Calculated properties

At the r2SCAN + spin-orbit coupling level, wurtzite GaP shows a Seebeck coefficient S<sub>a</sub> of the undoped material at 900 K of -464 μV K⁻¹ and a S<sub>c</sub> (undoped, 900 K) of -308 μV K⁻¹.